First-principles data

1. 4H-SiC, F_C–V_Si center, 4H, charge state +2, S = 3/2, hexagonal Si and quasi-cubic C sites, approximately Cs symmetry: HSE06 hybrid DFT (remark: a state with opposed spins is lower; not HSE06's ground state) net spin on all the C atoms 2.81 electrons, net spin on all the F atoms 0.02 electrons, net spin on all the Si atoms 0.17 electrons